DFT results

uncovered (0001) face of cobalt, Zn atom (bonded to 3 Co of the surface) of the adsorbed product of the step ZnEt* → Zn* + Et* (earlier: ZnEt2 dissociates at its bond to Et), coverage 1.19 × 10¹⁴ cm⁻² by PBEsol ΔSCF on r²SCAN+rVV10 geometries (remark: its lab check passed, but had no case like this; its calibration, in a metal, may not carry over; the product may have lower forms) → Zn 2p3/2 core-level binding energy (CLBE, Fermi-level reference, aligned to one measured peak) 1021.28 eV
hydroxylated wurtzite ZnO(0001), with 5.6 bridging OH per nm², surface Zn atom (bonded to 4 O; 1.3 Å below the adsorbate-free surface's top heavy atom; one of 2 alike) beside the adsorbed product of the step O-H* + Ti(OiPr)4 → O-Ti(OiPr)3* + iPrOH, coverage 0.92 per nm² by HSE06 ΔSCF on r²SCAN+rVV10 geometries (remark: its lab check passed, but had no case like this; the slab has an unscreened polarization field; the slab's own field lowers the top's lines by roughly 0.2 eV against the substrate's; its calibration, in a metal, may not carry over; the product may have lower forms) → Zn 2p3/2 binding energy (referenced to the vacuum level of the adsorbate-free surface, calibrated to one measured line) 1024.72 eV